First-principles data

With r²SCAN, we obtain for Y2Au (Pnma) an electron phonon coupling lambda of 0.45, a three lowest branches share of lambda of 16 %, a superconducting temperature of 0.42 K, a superconducting temperature anisotropic of 0.53 K, a superconducting temperature by McMillan's formula of 0.50 K and a superconducting temperature by Allen and Dynes formula of 0.51 K.
With r²SCAN, we obtain for Ti6Sn2As (P-62m) an electron phonon coupling lambda of 0.20, a three lowest branches share of lambda of 20 %, a superconducting temperature of 0.00 K, a superconducting temperature anisotropic of 0.00 K, a Sommerfeld coefficient with phonon enhancement of 10 mJ/(K² mol of formula units) and a states of both spins at Fermi level of 0.41 per eV per atom.
With r²SCAN, we obtain for TmPtAl (Pnma) an electron phonon coupling lambda of 0.35, a three lowest branches share of lambda of 28 %, a superconducting temperature without 4f moments of 0.00 K, a superconducting temperature anisotropic without 4f moments of 0.00 K, a Sommerfeld coefficient with phonon enhancement of 3.8 mJ/(K² mol of formula units) and a states of both spins at Fermi level of 0.40 per eV per atom.
Calculations on SrCu2Ga (R-3m) with r²SCAN yield an electron phonon coupling lambda of 0.45, a three lowest branches share of lambda of 64 %, a superconducting temperature of 0.41 K, a superconducting temperature anisotropic of 0.62 K, a superconducting temperature by McMillan's formula of 0.47 K and a superconducting temperature by Allen and Dynes formula of 0.47 K.